When rhombohedral Fe4 In2 Na1 O12 Sb1 (R3, no. 146) is calculated with r2SCAN+U, the density is 5.89 g/cm³ and the energy above competing phases is 66 meV/atom.

When tetragonal Cu2 N3 Rh1 Sr1 (P4/nmm, no. 129) is calculated with r²SCAN, the density is 5.19 g/cm³, the energy above competing phases is 220 meV/atom, the cohesive energy is 4.27 eV/atom and the states at Fermi level is 0.09 per eV per atom.

When trigonal In1 Sb2 Sc1 (P3m1, no. 156) is calculated with r2SCAN+rVV10, the density is 5.53 g/cm³, the energy above competing phases is 221 meV/atom, the cohesive energy is 3.56 eV/atom and the states at Fermi level is 0.07 per eV per atom.

We ran r2SCAN+rVV10 on Mn5S8 (C2/m) and found that its density is 3.74 g/cm³, its energy above competing phases is 16 meV/atom, its cohesive energy is 4.10 eV/atom and its states at Fermi level is 0.28 per eV per atom.

We ran r2SCAN+rVV10 on triclinic As2 Cu2 Zn1 (P1, no. 1) and found that its density is 6.23 g/cm³, its energy above competing phases is 58 meV/atom, its cohesive energy is 3.28 eV/atom and its states at Fermi level is 0.14 per eV per atom.

When tetragonal S3 Sb1 Sc1 (I4/mmm, no. 139) is calculated with r2SCAN+rVV10, the density is 4.16 g/cm³, the energy above competing phases is 292 meV/atom, the cohesive energy is 4.22 eV/atom and the states at Fermi level is 0.36 per eV per atom.

We ran r2SCAN+rVV10 on orthorhombic As4 Cr1 Mg5 (Pmmn, no. 59) and found that its density is 3.41 g/cm³, its energy above competing phases is 109 meV/atom, its cohesive energy is 3.10 eV/atom and its states at Fermi level is 0.17 per eV per atom.

When Sn2Ge2Sb5 (P-3m1) is calculated with r2SCAN+rVV10, the density is 6.49 g/cm³, the energy above competing phases is 41 meV/atom, the cohesive energy is 3.19 eV/atom and the states at Fermi level is 0.34 per eV per atom.

When orthorhombic Ag1 Cu1 F6 S1 (Cmcm, no. 63) is calculated with r2SCAN+rVV10, the density is 4.14 g/cm³, the energy above competing phases is 230 meV/atom and the cohesive energy is 3.17 eV/atom.

We ran r²SCAN on monoclinic Ag1 Na1 O2 Xe1 (P2$_{1}$/c, no. 14) and found that its density is 4.16 g/cm³, its energy above competing phases is 42 meV/atom and its cohesive energy is 2.55 eV/atom.

We ran r²SCAN on monoclinic Cr1 Cu1 Mg1 Sn1 V1 Zn1 (C2/m, no. 12) and found that its density is 6.45 g/cm³, its energy above competing phases is 71 meV/atom, its cohesive energy is 3.17 eV/atom and its states at Fermi level is 0.24 per eV per atom.

When orthorhombic F3 H1 V2 (Amm2, no. 38) is calculated with r²SCAN, the density is 3.93 g/cm³, the energy above competing phases is 44 meV/atom and the cohesive energy is 4.69 eV/atom.